DFT results

Formula & Case & Method & Remark & Result \\
\hline
parallel MoS$_{2}$ bilayer whose stacking order changes from AbA BcB to AbA CaC as one layer slides over the other & atomic planes listed from the bottom, A/B/C for anions and a/b/c for cations & optB86b-vdW & not checked against measurements & peak interlayer shear stress τ$_{max}$ 495 MPa \\
bilayer of H-MoSeTe (Se-Mo-Te from the bottom) sliding from AbA BcB to AbA CaC stacking & atomic planes listed from the bottom, A/B/C for anions and a/b/c for cations & LDA & not checked against measurements & peak interlayer shear stress (out of AbA BcB stacking) 759 MPa \\